DFT results

compound, space group, system, theory, remark, result
clean (0001) facet of Ru, -, "reaction [C6H17N2Si]* + Ru(PhEt)(Et-chd) → [C6H17N2Si]Ru(PhEt)* + Et-chd (Ru(PhEt)(Et-chd) = (1-ethyl-1,4-cyclohexadiene)(ethylbenzene)ruthenium) at a full inhibitor layer of bis(dimethylamino)dimethylsilane (bound by SiMe2(NMe2)2 → SiC6H17N2* + ½ H2; 1.9 per nm²), 1.57 nm² cell, gas at 10 Pa", transition-state theory on optB88-vdW//r2SCAN+rVV10, not checked against measurements; the separated products may be too high; with estimated vibrations, "Arrhenius activation energy of the gaseous product's desorption step, 250 °C 1.01 eV; 250 °C desorption rate constant of the gaseous product, as log10(k/s⁻¹) 3.7"
titanium trialuminide, "I4/mmm, tetragonal", "Na substituting for Al, the lowest of the inequivalent sites", PBEsol on r2SCAN geometries, not checked against measurements, heat of solution of sodium (references: bulk Na and bulk Al) 2.63 eV
α-cristobalite SiO₂(101) with 4.9 Q3 silanols (single Si-OH) per nm², -, "reaction O-Hf(NEt2)3* → O-HfH(NEt2)2* + EtN=CHMe (β-hydride elimination; following O-H* + Hf(NEt2)4 → O-Hf(NEt2)3* + HNEt2; the grafted Hf is bonded to one O and one OH of the surface), 1.63 nm² cell", HSE06-D3(BJ)//r2SCAN+rVV10, not checked against measurements; other bonds change too, reaction energy with products still adsorbed 1.63 eV
HBr-mediated Al–O bond scission in the Al₂O₃ model cluster Al(OH)₂(H₂O)-OAl(OH)₂(H₂O) in water, -, "3 further explicit waters, etchant at 1 mol/L, its parts already together, direct path with no adduct", LC-ωPBE-D3(BJ)/SMD//B3LYP-D4, "this method missed its lab check; the metal has fewer neighbors than in many solids, so may react far more easily than its film; the metal may hold too few waters; ωB97M-V's barriers on metals are below measured ones; forms with a further bridge, which can be much lower, were left out", Gibbs free energy of activation ΔG‡ at 25 °C for the greatest climb from the reactants or any previously reached minimum 48.0 kJ mol⁻¹; log10 of the reaction rate per bond in 1/s from the Eyring equation at 25 °C with the preassociated etchant complex at 1 M 4.4